1. manganese vanadium selenide (Mn2VSe6) (space group C2/m), at 600 kelvin: r2SCAN+rVV10 50% quantile of the κL-weighted phonon frequency distribution for a 100 nm grain size 49 cm^-1, 90% quantile of the κL-weighted phonon frequency distribution for a 100 nm grain size 99 cm^-1
2. magnesium osmium boride (MgOs3B4) (space group Cmcm), free carriers (electrons): HSE06+SOC Seebeck coefficient at 900 K and a carrier concentration of 1e+18 cm⁻³ -3 uV/K, Seebeck coefficient at 900 K and a carrier concentration of 1e+19 cm⁻³ -3 uV/K, Seebeck coefficient at 900 K and a carrier concentration of 1e+20 cm⁻³ -3 uV/K, Seebeck coefficient at 900 K and a carrier concentration of 1e+21 cm⁻³ 3 uV/K
3. dolomite CaMg(CO3)2 (space group R-3), electrons: r2SCAN+SOC highest power factor normalised by the relaxation time at 300 K 7.5 ×10¹⁰ W/(m K² s), highest power factor normalised by the relaxation time at 600 K 21 ×10¹⁰ W/(m K² s), highest power factor normalised by the relaxation time at 900 K 31 ×10¹⁰ W/(m K² s)
4. intermetallic Fe2Co3 (space group I4/mmm): r2SCAN Δa/a (%) per 1% ΔV/V 0.34, percent expansion of the c axis for 1% volume expansion 0.33
5. Pd4S (space group P-421c), Pd 3d core level, reference: palladium, in space group 225: r2SCAN core-level binding energy referenced to the Fermi level 335.58 eV, binding energy shift ΔEB 0.50 eV, core-level binding energy shift due to initial-state effects 0.01 eV, final-state contribution to the CLS 0.49 eV
6. rubidium zinc vanadium fluoride (RbZnVF6) (space group Imma): r2SCAN+U dNN(V–F) 1.91 Å, dNN(Zn–F) 1.97 Å, dNN(Rb–F) 2.97 Å
7. strontium cerium oxide (Sr2CeO4) (space group Pbam): r2SCAN largest phonon frequency in the Brillouin zone 565 cm^-1, arithmetic mean of the phonon frequencies 257 cm^-1, Debye temperature from the mean lattice vibrational frequency 493 K, largest gap in the vibrational density of states (VDOS) 0 cm^-1, E_ZPE 47.8 meV per atom, isochoric specific heat capacity (298 K) 0.397 kJ/(kg K)
8. hafnium antimonide (HfSb) (space group P213): PBEsol+SOC electrical resistivity at 300 K 21.0 μΩ-cm
9. barium titanium oxide (BaTi2O5) (space group Pnma): r2SCAN rms atomic displacement of barium per Cartesian direction at 0 K 0.038 Å, rms atomic displacement of titanium per Cartesian direction at 0 K 0.039 Å, rms atomic displacement of oxygen per Cartesian direction at 0 K 0.058 Å
10. Sr3Bi2Te2S4 (space group R-3m), at 300 kelvin: r2SCAN+rVV10 50% quantile of the κL-weighted phonon frequency distribution for a 100 nm grain size 48 cm^-1, 90% quantile of the κL-weighted phonon frequency distribution for a 100 nm grain size 121 cm^-1
11. double perovskite Ba2NiOsO6: PBEsol electrical resistivity at 300 K 73.0 μΩ-cm
12. SmMn(SeO3)2Cl (space group P-1): r2SCAN+U mean force-constant self-term for Sm 187 N/m, mean force-constant self-term for Mn 108 N/m, mean force-constant self-term for Se 549 N/m, mean force-constant self-term for Cl 55 N/m, mean force-constant self-term for O 230 N/m